Crystal & Space group & System & Functional & Remark & Result \\
\hline
ordered Ge$_{6.5}$Si$_{0.5}$C & Cm, monoclinic & uniaxial [001] strain of -3% & r2SCAN+D3(BJ)-ATM & - & energy relative to the unstrained cell 9.260 meV/atom; uniaxial stress, positive in tension -5.132 GPa \\
Co$_{5}$Ni & Cmmm, orthorhombic & uniaxial [100] strain of +0.8% & EAM (force field) & - & energy relative to the unstrained cell 0.245 meV/atom; uniaxial stress, positive in tension 0.705 GPa \\
ordered InP$_{0.8}$Sb$_{0.2}$ & I$\bar{4}$m2, tetragonal & uniaxial [001] strain of +0.75% & PBEsol & - & energy relative to the unstrained cell 0.242 meV/atom; uniaxial stress, positive in tension 0.407 GPa \\
Br$_{4}$PbTl$_{2}$ & C2/m, monoclinic & uniaxial [100] strain of -3.6% & PET-OMAD-S (machine-learned potential) & - & energy relative to the unstrained cell 0.692 meV/atom; uniaxial stress, positive in tension -0.164 GPa \\
PtS & P42/m & +2.25% shear strain between [100] and [001] & r²SCAN & - & energy relative to the unstrained cell 1.295 meV/atom; shear stress 1.074 GPa \\
α-PbO2-type GeO$_{2}$ & - & biaxially strained by -1% in the (010) plane & r²SCAN & - & energy relative to the unstrained cell 3.124 meV/atom; mean in-plane stress, positive in tension -4.964 GPa \\
rutile VO2 & P42/mnm & -0.75% uniaxial strain along [110] & MACE-MPA-0 (machine-learned potential) & - & energy relative to the unstrained cell 0.557 meV/atom; uniaxial stress, positive in tension -2.265 GPa \\
Mn$_{4}$Nb$_{5}$Ru & P4/mmm, tetragonal & +3% equibiaxial strain in (001), other strain components zero & PET-OMat-S (machine-learned potential) & - & energy relative to the unstrained cell 37.88 meV/atom; mean in-plane stress, positive in tension 13.15 GPa \\
CoFe$_{2}$Pd$_{9}$ & P4/mmm, tetragonal & +6.75% shear deformation between [001] and [100] & SevenNet-l3i5 (machine-learned potential) & - & energy relative to the unstrained cell 21.34 meV/atom; shear stress 6.841 GPa \\
ordered Hf$_{0.8}$Zr$_{0.2}$S$_{2}$ & C2/m, monoclinic & +3% shear deformation between [010] and [001] & PET-OMat-S+D3(BJ) (machine-learned potential) & - & energy relative to the unstrained cell 2.976 meV/atom; shear stress 1.485 GPa \\
WAl5 & R32 & -1% biaxial strain in the (10-10) plane & EAM (force field) & - & energy relative to the unstrained cell 1.373 meV/atom; mean in-plane stress, positive in tension -1.278 GPa \\
Ga$_{3}$LaZn & I$\bar{4}$m2, tetragonal & +3.6% shear deformation between [100] and [001] & PET-MAD-S 1.6 (machine-learned potential) & - & energy relative to the unstrained cell 3.485 meV/atom; shear stress 1.534 GPa \\
AlGeO$_{5}$Y & Pbam, orthorhombic & +4.5% equibiaxial strain in (010), other strain components zero & r²SCAN & - & energy relative to the unstrained cell 51.97 meV/atom; mean in-plane stress, positive in tension 15.99 GPa \\
Pt2Ni3Pb4 & P3m1 & -2.25% biaxial strain in the (0001) plane, other dimensions held & SevenNet-0 (machine-learned potential) & - & energy relative to the unstrained cell 14.63 meV/atom; mean in-plane stress, positive in tension -5.604 GPa \\
ordered Cd$_{0.5}$Hg$_{0.5}$S$_{0.25}$Te$_{0.75}$ & P3m1, trigonal & biaxially strained by +0.5% in the (0001) plane & r²SCAN & - & energy relative to the unstrained cell 0.372 meV/atom; mean in-plane stress, positive in tension 0.360 GPa \\
Ag$_{2}$Cl$_{6}$Sn & R$\bar{3}$, rhombohedral & biaxially strained by -2% in the (0001) plane & r2SCAN+D3(BJ) & - & energy relative to the unstrained cell 4.426 meV/atom; mean in-plane stress, positive in tension -1.365 GPa \\
As$_{2}$Ba$_{3}$Sb & P$\bar{6}$2m, hexagonal & -3.6% equibiaxial strain in (10$\bar{1}$0), other strain components zero & r²SCAN & doubtful: two programs disagree under PBEsol & energy relative to the unstrained cell 26.07 meV/atom \\
ZnSiO3 & R32 & -0.5% biaxial strain in the (0001) plane & rigid-ion Morse (force field) & - & energy relative to the unstrained cell 0.685 meV/atom; mean in-plane stress, positive in tension -2.465 GPa \\
MnPd$_{5}$Si & P4/mmm, tetragonal & biaxially strained by +2.4% in the (001) plane & PBEsol & - & energy relative to the unstrained cell 12.22 meV/atom; mean in-plane stress, positive in tension 5.105 GPa \\
B$_{4}$Ta$_{3}$ & Immm, orthorhombic & +2.4% equibiaxial strain in (001), other strain components zero & MACE-MPA-0 (machine-learned potential) & - & energy relative to the unstrained cell 28.61 meV/atom; mean in-plane stress, positive in tension 17.32 GPa \\
Cr$_{9}$W$_{4}$ & R$\bar{3}$m, rhombohedral & biaxially strained by -1.6% in the (0001) plane & r²SCAN & doubtful & energy relative to the unstrained cell 11.47 meV/atom \\
Co$_{4}$Ga & I4/m, tetragonal & biaxially strained by -3.6% in the (001) plane & LDA & - & energy relative to the unstrained cell 27.15 meV/atom; mean in-plane stress, positive in tension -12.77 GPa \\
Ca3ZnO & Pm-3m & -1% biaxial strain in the (110) plane & MACE-MPA-0 (machine-learned potential) & - & energy relative to the unstrained cell 1.416 meV/atom; mean in-plane stress, positive in tension -0.997 GPa \\
Br$_{3}$KYb & Pm$\bar{3}$m, cubic & biaxially strained by -0.75% in the (111) plane & PBEsol & 4f levels left out & energy relative to the unstrained cell 0.402 meV/atom; mean in-plane stress, positive in tension -0.234 GPa \\
LaMn2GeSi & I4mm & +1% biaxial strain in the (001) plane & PET-OMat-S (machine-learned potential) & - & energy relative to the unstrained cell 1.549 meV/atom; mean in-plane stress, positive in tension 1.358 GPa \\
Ge$_{5}$Se$_{3}$Sn$_{2}$Te$_{4}$ & Cm, monoclinic & +3% equibiaxial strain in (100), other strain components zero & PBEsol & - & energy relative to the unstrained cell 14.36 meV/atom; mean in-plane stress, positive in tension 2.723 GPa \\
ordered Mg$_{0.25}$Cd$_{0.75}$Se$_{0.75}$Te$_{0.25}$ & Pmm2, orthorhombic & biaxially strained by -1% in the (001) plane & r²SCAN & - & energy relative to the unstrained cell 2.034 meV/atom; mean in-plane stress, positive in tension -1.213 GPa \\
O$_{2}$Pb & Pnma, orthorhombic & biaxially strained by -1.5% in the (010) plane & r²SCAN & - & energy relative to the unstrained cell 3.942 meV/atom; mean in-plane stress, positive in tension -2.884 GPa \\
Pd3Co & P63/mmc & +0.75% biaxial strain in the (0001) plane & PBEsol & - & energy relative to the unstrained cell 1.668 meV/atom; mean in-plane stress, positive in tension 2.442 GPa \\
Mn$_{3}$Zn$_{11}$ & Immm, orthorhombic & biaxially strained by -3% in the (001) plane & MACE-MPA-0 (machine-learned potential) & - & energy relative to the unstrained cell 13.57 meV/atom; mean in-plane stress, positive in tension -5.163 GPa \\
ISbSe & Pnma, orthorhombic & biaxially strained by +0.75% in the (001) plane & r2SCAN+D3(BJ) & - & energy relative to the unstrained cell 0.419 meV/atom; mean in-plane stress, positive in tension 0.297 GPa \\
ordered Hf$_{0.5}$Ti$_{0.5}$Si$_{2}$ & F222, orthorhombic & biaxially strained by +2.4% in the (001) plane & PBEsol & doubtful & energy relative to the unstrained cell 16.30 meV/atom \\